With MACE-MPA-0 (machine-learned potential), we obtain for TaW3Cu2 [Cmmm] a modulus of rigidity (Hill average) of 76.45 GPa, a Hill-averaged Young's modulus of 204.4 GPa, a Poisson's ratio (Voigt–Reuss–Hill average) of 0.337, a longitudinal wave velocity of the polycrystalline aggregate of 4.443 km s⁻¹, a transverse wave speed cT in a polycrystalline solid of 2.205 km s⁻¹ and a Debye characteristic temperature from elastic data of 297.9 K. With DFT-HSE06, we obtain for SrMg3PbN4 [P-1] (P1 order with 27% unlike pairs) (remark: doubtful: a label or description may not fit the structure that was computed) a relative energy taking the Cm atomic ordering with 46% unlike-species pairs as zero of -6.996 meV/atom. With RPA@r2SCAN, we obtain for MgGeTeO6 [P312] a formation energy per atom of -1.9 eV per atom. With DFT-PBEsol, we obtain for GeSn11 [P31m] (+4.5% shear strain between [0001] and [1-100]) a calculated bandgap of 0.0 eV. Calculations on PtAl5 [P-3m1] (on the lattice of NiAl5) with DFT-r2SCAN yield a mean nearest-neighbour distance of 2.675 Å and a mean Pt-site bond distance (CN = 6) of 2.596 Å. Calculations on CrPt12Zn3 [P4/mmm] (-1.5% biaxial strain in the (001) plane) with DFT-PBEsol yield a net magnetization of 0.1 μ_B/atom. With SevenNet-l3i5 (machine-learned potential), we obtain for Mg2AgF5 [Cmcm] (-1% biaxial strain in the (001) plane) a volume of 13 A^3/atom. Calculations on Fe2P2O7 [P21/c] with DFT-r2SCAN yield a net magnetization of 0.7 μ_B/atom. With DFT-r2SCAN, we obtain for CaSF [C2/m] a volume of 19 A^3/atom. Calculations on Rh2ZnNiBi8 [I4/mmm] with PBEsol+DMFT yield a maximum dynamically screened moment of a d shell in the paramagnetic state of 0.053 μ_B, a largest instantaneous d-electron local moment of 1.124 μ_B and a mass enhancement m*/m of 1.076. Calculations on Nb2SeS [Cm] (-1% biaxial strain in the (001) plane) with DFT-r2SCAN yield a unit cell dimension a of 6.659 Å, a cell parameter along the b axis of 6.739 Å, a lattice parameter c of 12.28 Å, a theoretical density of 7.433 g/cm^3, a mean nearest-neighbour distance of 2.535 Å and a minimum first-shell coordination distance d_min of Se of 2.544 Å. With mTASK, we obtain for Na2CdBr4 [Cmmm] an average electron effective mass of 0.72 m0.